compound & system & functional & remark & reaction energy from total electronic energies [eV] & Gibbs reaction energy at 200 °C, all gases at 1 bar each [eV] & Gibbs reaction energy at 300 °C, all gases at 1 bar each [eV] & Gibbs reaction energy at 400 °C, all gases at 1 bar each [eV] \\
\hline
reaction Ru(acac)2(CO)2(g) + 2 SiH4(g) → Ru(s) + 2 SiH3OC(CH3)(CHC(CH3)(O))(g) + 1/4 Hacac(g) + 3/4 CO2(g) & Hacac: acetylacetone (enol), acac: acetylacetonate & r²SCAN+rVV10//rev-vdW-DF2 & this method missed its lab check, putting depositions too far uphill & -1.29 & -1.21 & -1.23 & -1.26 \\